Simulation summary

baddeleyite (zirconium dioxide), pair made of a vacancy on the oxygen sublattice and a magnesium atom occupying a zirconium lattice site, charge +1, spin 1/2, on the O site with 3 Zr at a mean 2.09 Å, about C1 symmetry, nucleus: Zr with 7 O at 2.04 to 2.28 Å, 4.64 Å from the atom with the most spin
functional: r2SCAN on HSE06 geometries
remark: this charge is never the stable one; the isotropic part lacks core polarization; in a test radical the isotropic part was over 25% off the all-electron value
⁹¹Zr anisotropic hyperfine coupling constant b (A∥ = a + 2b): -1.26 MHz